Computed values

According to r2SCAN meta-GGA, a Zn atom (bonded to 4 O at 1.97 to 2.06 Å) in InGaZnO4 in the amorphous phase (defect-free, quenched sample 2) (remark: such values missed their lab check; a learned potential made the glass) has a zinc-67 quadrupolar coupling C_Q of -19.4 MHz and a quadrupolar asymmetry parameter ηQ of 0.65. According to r2SCAN meta-GGA, a Zn atom (bonded to 5 O; 2.46 Å from the defect) at interstitial H (charge +1; as a hydroxyl; nearest metals Ga at 2.3 Å, Zn at 2.5 Å, In at 2.7 Å, Ga at 2.7 Å and Zn at 2.8 Å) in non-crystalline In–Ga–Zn oxide with [In]:[Ga]:[Zn] = 2:1:1 (remark: such values missed their lab check; a learned potential made the glass; the sign means little, as η is near 1) has a zinc-67 quadrupolar coupling C_Q of 27.7 MHz and a quadrupolar asymmetry parameter ηQ of 0.98. At the LAK on r2SCAN geometries level, a Zn atom (bonded to 4 O; 3.43 Å from the defect) at an O vacancy holding two H (charge +2; as one H on metal and a hydroxyl; the missing O was bonded to 2 In and 1 Zn; nearest metals In at 1.9 Å, Zn at 2.3 Å, In at 2.6 Å, Ga at 2.9 Å and Ga at 3.3 Å) in non-crystalline In–Ga–Zn oxide with [In]:[Ga]:[Zn] = 3:2:1 (remark: such values missed their lab check; a learned potential made the glass) shows a zinc-67 quadrupolar coupling C_Q of 29.9 MHz. According to r2SCAN meta-GGA, a Zn atom (bonded to 4 O at 1.91 to 2.06 Å) in amorphous In-Zn oxide (In:Zn = 1:1) (defect-free, quenched sample 3) (remark: such values missed their lab check; a learned potential made the glass) has a zinc-67 quadrupolar coupling C_Q of -17.5 MHz and a quadrupolar asymmetry parameter ηQ of 0.69. According to r2SCAN meta-GGA, a Zn atom (bonded to 4 O; 3.92 Å from the defect) at an O vacancy (charge +2; the missing O was bonded to 2 In and 2 Zn; nearest metals Zn at 2.1 Å, In at 2.4 Å, In at 2.5 Å, Zn at 2.5 Å and In at 3.2 Å) in non-crystalline In–Ga–Zn oxide with [In]:[Ga]:[Zn] = 3:1:2 (remark: such values missed their lab check; a learned potential made the glass) has a zinc-67 quadrupolar coupling C_Q of 23.6 MHz and a quadrupolar asymmetry parameter ηQ of 0.59. At the HSE06 on r2SCAN geometries level, a Zn atom (bonded to 3 O; to 4 O without the defect; 2.17 Å from the defect) at an O vacancy (charge 0; the missing O was bonded to 1 In, 1 Ga and 2 Zn; nearest metals In at 1.5 Å, Zn at 2.2 Å, Zn at 2.3 Å, Ga at 2.7 Å and Zn at 3.5 Å) in non-crystalline In–Ga–Zn oxide with [In]:[Ga]:[Zn] = 1:1:2 (remark: such values missed their lab check; a learned potential made the glass) shows a zinc-67 quadrupolar coupling C_Q of -19.0 MHz. At the HSE06 on r2SCAN geometries level, a Zn atom (bonded to 4 O at 1.83 to 2.03 Å) in gallium zinc oxide (amorphous, 1 Ga per 5 Zn) (defect-free, quenched sample 2) (remark: such values missed their lab check; a learned potential made the glass; the sign means little, as η is near 1) shows a zinc-67 quadrupolar coupling C_Q of -27.0 MHz. At the LAK on r2SCAN geometries level, a Zn atom (bonded to 4 O at 1.95 to 2.01 Å) in non-crystalline In–Ga–Zn oxide with [In]:[Ga]:[Zn] = 4:2:3 (defect-free, quenched sample 4) (remark: such values missed their lab check; a learned potential made the glass; the sign means little, as η is near 1) shows a zinc-67 quadrupolar coupling C_Q of -14.4 MHz. According to r2SCAN meta-GGA, a Zn atom (neighbours O at 1.88, 1.88 and 1.94 Å; nearest metal Zn at 2.78 Å; 2.52 Å from the defect) at an O vacancy (charge +2; the missing O was bonded to 4 Zn; nearest metals Zn at 2.1 Å, Zn at 2.5 Å, Zn at 2.6 Å, Zn at 2.7 Å and Zn at 3.7 Å) in indium zinc oxide (amorphous, 1 In per 5 Zn) (remark: such values missed their lab check; a learned potential made the glass; includes a lasting rearrangement of the glass) has a zinc-67 quadrupolar coupling C_Q of 42.9 MHz and a quadrupolar asymmetry parameter ηQ of 0.38. According to r2SCAN meta-GGA, a Zn atom (bonded to 4 O at 1.96 to 2.01 Å) in indium zinc oxide (amorphous, 5 In per 1 Zn) (defect-free, quenched sample 1) (remark: such values missed their lab check; a learned potential made the glass) has a zinc-67 quadrupolar coupling C_Q of -14.2 MHz and a quadrupolar asymmetry parameter ηQ of 0.63. According to r2SCAN meta-GGA, a Zn atom (bonded to 4 O at 1.92 to 2.02 Å) in non-crystalline In–Ga–Zn oxide with [In]:[Ga]:[Zn] = 1:3:2 (defect-free, quenched sample 1) (remark: such values missed their lab check; a learned potential made the glass) has a zinc-67 quadrupolar coupling C_Q of 15.2 MHz and a quadrupolar asymmetry parameter ηQ of 0.07. At the LAK on r2SCAN geometries level, a Zn atom (bonded to 5 O; 2.70 Å from the defect) at interstitial H (charge -1; as a hydroxyl; nearest metals Zn at 2.4 Å, Zn at 2.5 Å, Zn at 2.6 Å, Zn at 2.6 Å and Zn at 2.7 Å) in indium zinc oxide (amorphous, 1 In per 3 Zn) (remark: such values missed their lab check; a learned potential made the glass; it may ionize in a larger cell; metals trap two of the electrons, and in HSE06 such forms are almost never as stable as charge +1) shows a zinc-67 quadrupolar coupling C_Q of 14.3 MHz.